First-principles data

Q: What does optB86b-vdW give for the (100) surface plane of Ti-Ag compound TiAg (P4/nmm, #129) (7.1 Å thick layer)?
A: The average DOS within approximately ±0.2 eV of the Fermi level is 0.915 states/eV per atom.

Q: What does PBEsol give for a 2D form of Zn3Pb2SiCl18?
A: The electron effective mass is 1.48 m_0.